Computed values

* Ba3InAs3 (Pnma): HSE theoretical E_gap 1.05 eV
* BiScS3 (R3c): r²SCAN lattice contribution to the thermal conductivity at 300 K, maximized over direction (Boltzmann equation, r2SCAN functional) 2.55 W m⁻¹ K⁻¹
* (010)-oriented SrBiO2Br surface (Cmcm): r2SCAN+rVV10 IP 6.34 eV
* NiRhTeO6 (P42nm), temperature: 300: Boltzmann equation in PET-OMat, on a structure that the potential relaxed and DFT didn't (remark: without scattering by spins) bb component of the lattice thermal conductivity tensor at 300 K (BTE with MLIP force constants) 17.12 W m⁻¹ K⁻¹, c-axis phonon thermal conductivity κ_ph at T = 300 K (Boltzmann transport equation, MLFF) 22.38 W m⁻¹ K⁻¹
* Cu2HgSiTe3S (Cm): r²SCAN κ_lat along the a axis at 300 K from the phonon Boltzmann equation in r2SCAN 1.19 W m⁻¹ K⁻¹, lattice thermal conductivity along the b axis at 300 K (BTE, r2SCAN) 1.19 W m⁻¹ K⁻¹, lattice thermal conductivity κ_L in the c direction at 300 K from the phonon BTE with the r2SCAN functional 1.10 W m⁻¹ K⁻¹, r2SCAN BTE mean free path Λ_50 at 50% thermal conductivity accumulation at 300 K 22.4 nm, isotropic average of the lattice thermal conductivity tensor at 300 K without isotopic disorder (phonon Boltzmann equation, r2SCAN meta-GGA) 1.13 W m⁻¹ K⁻¹, Γ_4ph/Γ_total of heat-carrying phonons at 300 K (r2SCAN, BTE) 22.5 %
* HgPt2Te3 (P-3m1): r2SCAN+rVV10, with independent particles k (film, λ = 365 nm) 2.66, thin-film refractive index (n) at λ = 365 nm 1.95
* (310)-oriented TlPaO3 surface (Pm-3m): GGA-PBEsol E_surf 0.89 J m⁻²
* Ag2Se (Pnma): HSE formation energy from the elements -0.15 eV atom⁻¹; vs experiment: Ag2Se (P212121): formation enthalpy -9 kcal/mol (298 K)